First-principles data

[r2SCAN] GeSb2Se4 (#166), neutral Ge self-interstitial (Ge_i), +1.5% biaxial epitaxial strain on (0001) (ordered-phase indexing), 28-atom simulation cell: average DOS within approximately ±0.4 eV of the Fermi level = 0.390 states/eV per atom
[PBEsol] rutile-type ruthenium(IV) oxide, substitutional W on the Ru site (WRu), 1-in-8 replacement: average DOS within approximately ±0.4 eV of the Fermi level = 0.615 states/eV per atom
[PBE] Mg2Cu3Zn (R-3m), Cd substituting for Zn, 1 in 4 (remark: doubtful): average DOS within approximately ±0.4 eV of the Fermi level = 0.392 states/eV per atom
[PBE] RuIr (P-6m2), neutral Ir vacancy, 36-atom cell: average DOS within approximately ±0.4 eV of the Fermi level = 0.938 states/eV per atom
[r2SCAN] Ag3Cu3Sn2 (Pmm2), Pd substituting for Ag (site 2 of 2), under -0.75% of biaxial strain in the (100) plane (on the ordered crystal's own axes), 1 in 12: average DOS within approximately ±0.4 eV of the Fermi level = 0.248 states/eV per atom
[LDA] Si3C2Ge (#119), substitutional B on the C site (BC), 1-in-10 replacement: average DOS within approximately ±0.4 eV of the Fermi level = 0.176 states/eV per atom
[MS2] IrLaGe3 (#107), substitutional Si on the Ge site (SiGe) (4-fold site), with 6.67% silicon: average DOS within approximately ±0.4 eV of the Fermi level = 0.303 states/eV per atom
[LDA] Pt2Li (#227), substitutional Mg on the Li site (MgLi), 1-in-8 replacement: average DOS within approximately ±0.4 eV of the Fermi level = 0.368 states/eV per atom
[LDA] 3R-NbS2 (R3m), Sb substituting for Nb, 25% Sb: average DOS within approximately ±0.4 eV of the Fermi level = 0.483 states/eV per atom
[TPSS] AuRu7 (#25), dopants on mutually distant sites: average DOS within approximately ±0.4 eV of the Fermi level = 1.029 states/eV per atom
[LDA (VWN)] SnHfSe3Te (#156): average DOS within approximately ±0.4 eV of the Fermi level = 0.173 states/eV per atom
[PBE] GaTe (P-3m1), Si substituting for Ga, 1 in 18: average DOS within approximately ±0.4 eV of the Fermi level = 0.317 states/eV per atom
[PBEsol] MoWSi4 (#65), neutral missing W atom (VW), supercell of 36 atoms: average DOS within approximately ±0.4 eV of the Fermi level = 0.126 states/eV per atom
[optB88-vdW] Co3VN (#123): average DOS within approximately ±0.4 eV of the Fermi level = 1.229 states/eV per atom, spin polarisation near the Fermi level = -24.72 %, max. atomic spin moment ms = 0.944 μ_B
[LDA] BiSn3Ni3 (#8), substitutional Cu on the Ni site (CuNi) (next to 1 Bi, 3 Ni and 6 Sn), with 16.7% copper: average DOS within approximately ±0.4 eV of the Fermi level = 0.437 states/eV per atom
[PBEsol] CaF2-type cobalt disilicide, substitutional Ni on the Co site (NiCo), 1-in-8 replacement: average DOS within approximately ±0.4 eV of the Fermi level = 0.298 states/eV per atom